Task: estimate the DFT (r2SCAN) result for aluminum impurity on the Si site at an abrupt Si(001)/SiO₂ interface (0.42×10¹⁴ cm⁻²) (remark: an idealized interface; this method failed its lab check).
Answer: segregation energy (from the interior of Si) -1.15 eV